1. ZrSi/β-Ga2O3 (001) metal-semiconductor junction: r²SCAN with HSE06 band edges (remark: this method failed its lab check) n-type Schottky barrier height -0.13 eV, p-type Schottky barrier height 4.31 eV
2. NiSi/3C-SiC (110) metal-semiconductor junction: r²SCAN with HSE06 band edges (remark: this method failed its lab check) n-type Schottky barrier height 0.76 eV, p-type Schottky barrier height 1.46 eV
3. face-centered cubic Th (111) on hexagonal MoTe2 (0001): r²SCAN+rVV10 with HSE06 band edges (remark: this method failed a lab check: a barrier's change between two metals on one substrate) n-type Schottky barrier height 0.26 eV, p-type Schottky barrier height 0.95 eV
4. CuPd(110) on HfO2(210) (polar orthorhombic hafnia structure): r²SCAN+rVV10 with HSE06 band edges n-type Schottky barrier height 3.08 eV
5. CsCl-type TiTc (110) on monoclinic Cu2GeS3 (010): r²SCAN+rVV10 with HSE06 band edges (remark: this method failed a lab check: a barrier's change between two metals on one substrate) n-type Schottky barrier height 0.25 eV, p-type Schottky barrier height 0.98 eV
6. Lu3Si5/O-terminated diamond (100) metal-semiconductor junction: r²SCAN with HSE06 band edges (remark: this method failed its lab check) n-type Schottky barrier height 3.19 eV, p-type Schottky barrier height 2.11 eV
7. Sn (100) on a SnO2 (101) substrate: r²SCAN+rVV10 with HSE06 band edges n-type Schottky barrier height -0.24 eV
8. RhIn/Si (111) metal-semiconductor junction: r²SCAN with HSE06 band edges (remark: this method failed its lab check) n-type Schottky barrier height 0.72 eV, p-type Schottky barrier height 0.40 eV